Computed values

Calculations on 1T-tantalum(IV) selenide in P-3m1 with r²SCAN+rVV10 yield a N(E) within ~0.2 eV of EF of 0.521 states/eV per atom, an average vF of 5.190 10⁵ m/s, an isotropic shear modulus μ (Hill approximation) of 29.30 GPa, a Hill-averaged Young's modulus of 71.37 GPa, a c11 of 145.2 GPa and a c12 of 28.27 GPa.

With DFT-PBEsol, we obtain for orthorhombic ScTe2 in Immm ([010] axis strained uniaxially by +1.5%) a N(E) within ~0.2 eV of EF of 0.369 states/eV per atom and a uniaxial stress (tension positive) of 1.903 GPa.

Calculations on rhombohedral SrAu3 in R-3m with DFT (r2SCAN) yield a N(E) within ~0.2 eV of EF of 0.277 states/eV per atom and an average vF of 8.177 10⁵ m/s.

With DFT (r2SCAN), we obtain for tetragonal Ba2Au3Al4As in P-4m2 a N(E) within ~0.2 eV of EF of 0.515 states/eV per atom, an isotropic shear modulus μ (Hill approximation) of 28.76 GPa, a Hill-averaged Young's modulus of 75.93 GPa, a c11 of 111.3 GPa, a c12 of 44.93 GPa and a c13 of 55.60 GPa.

Calculations on monoclinic NbNi5 in C2/m with r²SCAN+rVV10 yield a N(E) within ~0.2 eV of EF of 0.802 states/eV per atom.

With DFT-PBEsol, we obtain for cubic Mn3Sn in Pm-3n (remark: not the ground state) a N(E) within ~0.2 eV of EF of 1.542 states/eV per atom, a spin polarisation near the Fermi level of 58.76 % and a maximum site-projected spin moment of 1.531 Bohr magnetons. In the lab, Mn3Sn (phase not stated) shows an ordered moment of 3 μB (for Mn, approximate, non-collinear 120 degree order).

Calculations on trigonal NbSnPtS6 in P3m1 with DFT (LDA) yield a N(E) within ~0.2 eV of EF of 0.266 states/eV per atom.

With DFT-PBEsol, we obtain for hexagonal Mn6BGe2 in P-62m ([11-20] axis strained uniaxially by +1%) a N(E) within ~0.2 eV of EF of 0.735 states/eV per atom, a spin polarisation near the Fermi level of 64.66 %, a maximum site-projected spin moment of 2.386 Bohr magnetons, a strain-induced change in total energy of 0.642 meV atom⁻¹ and a uniaxial stress (tension positive) of 2.136 GPa.

With DFT (r2SCAN), we obtain for trigonal RuCo6Ag3 in P3m1 a N(E) within ~0.2 eV of EF of 0.741 states/eV per atom, a spin polarisation near the Fermi level of -40.35 % and a maximum site-projected spin moment of 2.016 Bohr magnetons.

Calculations on tetragonal CdIn8 in I4/mmm with MS-B86bl (remark: doubtful) yield a N(E) within ~0.2 eV of EF of 0.400 states/eV per atom.

With DFT (r2SCAN), we obtain for TaCo2Al3 in P4/mmm a N(E) within ~0.2 eV of EF of 0.453 states/eV per atom, an isotropic shear modulus μ (Hill approximation) of 117.2 GPa, a Hill-averaged Young's modulus of 290.2 GPa, a c11 of 343.4 GPa, a c12 of 101.0 GPa and a c13 of 126.3 GPa.

Calculations on hexagonal NbS (niobium(II) sulfide) in P-6m2 ([1-100] axis strained uniaxially by +0.75%) with SCAN+rVV10 yield a N(E) within ~0.2 eV of EF of 0.593 states/eV per atom, an average vF of 5.920 10⁵ m/s, a strain-induced change in total energy of 0.619 meV atom⁻¹ and a uniaxial stress (tension positive) of 1.813 GPa.